DFT (PBE) predicts that BaSeS [Cc] (remark: without LO-TO splitting) has a top optical phonon of 331 cm⁻¹.
DFT-LDA gives Ir2NiSi6(100) [Immm] (5.9 Å thick layer) a work function of 5.09 eV.
PW91 predicts that the (100) surface of TiVO4 [P-421m] (4.6 Å film) has a density of states within about 0.2 eV of the Fermi level of 0.334 states/eV per atom, a spin polarisation near the Fermi level of 99.13 % and a largest spin moment on one atom of 0.879 μB.
MACE-MPA-0+D3(BJ) (machine-learned potential) gives I substituting for Te (site 3 of 5) in Bi2Sb4Te9 [P-1] (1 in 18) a substitution energy of -0.55 eV.